{"compound": "InB4N5", "space_group": "Imm2", "method": "DFT-r2SCAN", "volumetric mass density [g/cm^3]": 5.141, "mean nearest-neighbour distance [Å]": 1.625, "a [Å]": 2.707, "b-axis length [Å]": 14.04, "length of lattice vector c [Å]": 3.875, "mean B-site bond distance (CN = 4) [Å]": 1.619}
{"compound": "Cd4S3Te", "space_group": "Pmn21, no. 31", "method": "DFT-r2SCAN", "volumetric mass density [g/cm^3]": 5.067, "mean nearest-neighbour distance [Å]": 2.582, "a [Å]": 8.552, "b-axis length [Å]": 7.402, "length of lattice vector c [Å]": 6.973, "average distance from Cd to its 4 nearest neighbors [Å]": 2.622}